Simulation summary

Formula & Symmetry & Case & Method & Remark & Result \\
\hline
gaseous SrCp2 & - & name: bis(cyclopentadienyl)strontium & CCSD(T)//ωB97X-D3(BJ) & not checked against measurements & first vertical ionization energy 7.93 eV; IP_ad 7.50 eV; EA_ad 0.37 eV; anion vertical electron detachment energy (VEDE) 0.49 eV \\
bulk solid Se2Cl2 & - & molecular crystal, space group P21/c, 4 formula units per primitive cell & r2SCAN+rVV10//rev-vdW-DF2 & the same calculation in rev-vdW-DF2 missed its lab check on differences between like compounds; the crystal's bond lengths may be wrong, to judge by measurements & electronic sublimation energy (no vibrational corrections) 70.3 kJ mol⁻¹; subl. enthalpy (298 K) 65.5 kJ mol⁻¹ \\
wurtzite AlN alloyed with Ga and La at 16.7% and 16.7% of the cation sites, respectively & - & stress-free, one quasi-random Al32Ga8La8N48 cell, uniform polarization reversal through the layered hexagonal structure & HSE06 on r2SCAN+rVV10 geometries & - & calculated energy gap (at the transition state) 2.7 eV \\
Pca2₁ Hf0.5Zr0.5O2 with 3.12% Ba on cation sites, compensated by vacancies on 1.56% of O sites & - & (111) film at -1% biaxial strain, one quasi-random Zr16Hf15BaO63 cell, uniform polarization reversal with the polar and spacer layers swapping roles & r2SCAN & not checked against measurements & polarization reversal barrier 59.6 meV per formula unit; total energy change on polarization reversal with the dopant configuration frozen 31.6 meV per formula unit; half the switched polarization along c 48.5 μC/cm2 \\
hexagonal La2O3(0001) hydroxylated to 10.0 OH groups/nm² & - & C atom (in CHO2; bonded to H and 2 O) of the adsorbed product of the step OH* + HCOOH → O2CH* + H2O, coverage 0.83 per nm² & HSE06 ΔSCF on r2SCAN+rVV10 geometries & its lab check passed, but had no case like this; one of several forms of this termination; the surface is metastable, as it has a lower form; the product may have lower forms; a little less sure, as it converged slowly & C 1s BE (vs. E_vac of the adsorbate-free surface, one-point calibration to experiment) 292.84 eV \\
alpha-Al2O3 & R-3c & Ga on Al's site next to interstitial O, charge -1, spin 1/2, about C1 symmetry, nucleus: Al with 6 O at 1.83 to 2.05 Å, 1.85 Å from the atom with the most spin & r2SCAN on HSE06 geometries & this charge is never the stable one; the isotropic part lacks core polarization & isotropic component of the aluminum-27 hyperfine interaction -13.5 MHz; b(²⁷Al) = (A∥ − A_iso)/2 0.70 MHz \\
amorphous In-Ga-Zn-O (In:Ga:Zn = 1:1:4) & - & O atom (bonded to 1 In and 2 Zn; 3.53 Å from the defect) at an O vacancy (charge +2; the missing O was bonded to 1 In and 2 Zn; nearest metals Zn at 1.9 Å, Zn at 2.2 Å, Zn at 2.6 Å, In at 3.0 Å and In at 3.4 Å) & r2SCAN & such values missed their lab check; a learned potential made the glass & ¹⁷O quadrupolar coupling constant C_Q 4.84 MHz; ηQ 0.79 \\
lone Ir adatom on stepped Pd(111) at the B step (triangular microfacet) & - & - & transition-state theory on r2SCAN+rVV10 with PBEsol's prefactor & this method missed its lab check on barriers; the adatom is metastable, as it's lower once it enters or rearranges the surface; the slab's magnetism may be an artefact; only a scale, as the barrier is under 3 kT & k_terrace per path for hopping (T = 100 °C) 1.3e+11 s⁻¹; k_terrace per path for hopping (T = 250 °C) 3e+11 s⁻¹; k_terrace per path for hopping (T = 400 °C) 4.6e+11 s⁻¹ \\
ScF3(100) at its fivefold site & - & ligand transfer F* + HBr → Br* + HF, which hands Br to a top Sc atom (originally bonded to 5 F), 1.62 nm² cell & RPBE//r2SCAN+rVV10 & not checked against measurements & energy of reaction between the separated reactants and the separated products 0.28 eV; reaction energy to the adsorbed products, referenced to the separated reactants, excluding desorption 0.37 eV; energy of the desorbed gaseous product relative to its adsorbed state -0.09 eV \\
Ge(110), with one H on each top Ge atom & - & etch step (*Ge)(*GeH)Ge(OH)2 + H2O(g) → (*Ge)Ge(OH)3 + *GeH2 (H2O breaking the Ge-Ge chain bond; once the site has reacted with 1 H2O), 1.36 nm² cell & RPBE//r2SCAN+rVV10 & r2SCAN+rVV10 missed its lab check on barriers & activation energy from the adsorbed state 1.95 eV; ΔE‡ measured from the separated reactants 1.78 eV; backward activation energy Ea,b 0.67 eV \\
diamond cubic Si & No. 227 & N at an interstitial site adjacent to a substitutional Ge impurity, net spin 0 μB at charge +1 and 1 μB at charge 0 & HSE06 & other motions may carry the capture; such barriers missed their lab check, and real ones can be far lower & Marcus barrier height for electron trapping at the defect with charge +1 0.40 eV \\
4-layer GaS with stacking sequence AbbA-BccB-CbbC-AccA & - & sites lettered from the bottom, anions in capitals & rev-vdW-DF2 & not checked against measurements & a (constrained to the monolayer lattice constant aML) 3.600 Å; electrostatic potential step Δφ across the slab (vacuum above minus below) 0.0 mV; out-of-plane 2D polarization (positive upward) 0.000 pC/m \\
Co_Cu in the outermost atomic layer of Cu(111) & - & - & BEEF-vdW on rescaled rev-vdW-DF2 geometries & the same calculation in rev-vdW-DF2 missed its lab check on pure metals & substitution energy relative to bulk Cu and ferromagnetic bulk Co 0.92 eV \\
c-BN & - & Au at an interstitial site, in the lowest form on its migration path & r2SCAN & not checked against measurements & P_min (q = +1, EF at VBM), lowest principal value of the elastic dipole tensor Pij (P > 0 for expansion) 47.2 eV; intermediate principal component of the defect elastic dipole in charge state +1, Fermi energy at the valence-band maximum, positive for a defect that expands the host 49.8 eV; elastic dipole tensor, max. principal value (q = +1, EF at VBM, > 0 for expansion) 83.6 eV \\
hydrogen-containing amorphous carbon (36 at.% H, cell formula C96H54) & - & reaction C-C + HBr → C-Br + H-C of one molecule with one C-C bond, at one 1.58 Å bond picked for a low transition state, with the attacked C bonded to 4 C, and the leaving C to 1 H and 2 C at angles of 110° and 125° to the bond & r2SCAN on r2SCAN+rVV10 geometries & barely checked against measurements; the glass is a bond-switching model; probably about 0.2 eV too low, to judge by coupled cluster on molecules; a higher saddle may lie on the way & transition-state energy relative to the gas-phase molecule and pristine glass 0.68 eV \\
CHf & No. 225 & diffusion of interstitial Ti & r2SCAN & - & Q_Bader(Ti), lowest-energy state 1.24 e; Ti magnetic moment in the lowest-energy configuration 0 Bohr magnetons; relaxation volume in the lowest-energy state 22.0 Å3; closest Ti-C contact in the lowest-energy structure 1.99 Å; closest Ti-Hf contact in the lowest-energy structure 2.40 Å \\
decomposition of adsorbed CCHC(O)O to adsorbed CHC and adsorbed CO2 on the Pt(111) surface & - & - & optB88-vdW//rev-vdW-DF2 & not checked against measurements & ΔEr (each adsorbed species calculated separately) 0.19 eV \\
gaseous InH(NEtMe) & - & name: (ethylmethylamido)hydridoindium & G0W0@ωB97X-D3(BJ)//ωB97X-D3(BJ) & not checked against measurements & IE of occupied level 1, numbered from the top with degenerate levels merged 7.6 eV; IE of occupied level 2, numbered from the top with degenerate levels merged 8.0 eV; IE of occupied level 3, numbered from the top with degenerate levels merged 10.2 eV; IE of occupied level 4, numbered from the top with degenerate levels merged 10.8 eV; IE of occupied level 5, numbered from the top with degenerate levels merged 12.4 eV; IE of occupied level 6, numbered from the top with degenerate levels merged 12.5 eV \\
ZnO:Li,Ga (25 and 25 cat%, respectively), layered hexagonal structure with the layers fixed flat & - & stress-free, one quasi-random Zn24Li12Ga12O48 cell & r2SCAN+rVV10 & not checked against measurements & energy difference from the wurtzite phase, E − E_wurtzite 68.3 meV per formula unit \\
Dy2O3 & Ia-3 & Na on Dy's site, on the 8a site with 6 O neighbours at a mean 2.28 Å, with the pure elements as reservoirs & r2SCAN with HSE06 band edges & the guest's 4f shell is frozen; not checked against measurements & formation energy (EF = Eg/2) 6.41 eV; most stable charge state with the Fermi level at midgap -2 e \\
Ir adatom on Ag(100) & - & - & transition-state theory on RPBE with r2SCAN+rVV10's prefactor & the same calculation in r2SCAN+rVV10 missed its lab check on barriers; functionals disagree on its spin; the prefactor is assumed, and may be tenfold off & surface exchange rate per path for the adatom at 25 °C 4e+07 s⁻¹; surface exchange rate per path for the adatom at 100 °C 3.9e+08 s⁻¹; surface exchange rate per path for the adatom at 250 °C 5.2e+09 s⁻¹; surface exchange rate per path for the adatom at 400 °C 2.2e+10 s⁻¹ \\
aqueous-phase Si–H scission by OH⁻ in the SiH(SiH3)F-H cluster model of Si & - & 3 further explicit waters, etchant at 1 mol/L, associative path & LC-ωPBE-D3(BJ)/SMD//B3LYP-D4 & this method missed its lab check; in ωB97M-V/SMD it lies below a neighboring minimum, so is no barrier from that side & relative Gibbs energy of the third transition state (hydrogen transfer, 25 °C, separated reactants = 0) 21.8 kJ mol⁻¹ \\
clean (111) surface of aluminum & - & band of the Mo-C stretch of C bonded to Mo and O (one mode per cell) at the reacting site after the step Mo(CO)6 → Mo(CO)5* + CO*, 1.1 nm² cell & r2SCAN+rVV10 & such values missed their lab check in r2SCAN+rVV10; the product may have lower forms & harmonic wavenumber 407 cm⁻¹ \\
Zn at the Σ11 (332)[1-10] symmetric tilt grain boundary in bcc Mo & - & substituting for Mo, 4.3 solute atoms per nm² & LAK + Landauer transport & the same calculation in r2SCAN missed its lab check on pure metals' clean boundaries; may not be converged & solute-induced increase in specific grain boundary resistance -0.067 fΩ m²; resistance-area product 0.890 fΩ m²; mean electron reflectivity 50.7 %; Landauer–Büttiker conductance per unit area 0.5698 ×10¹⁵ S/m² \\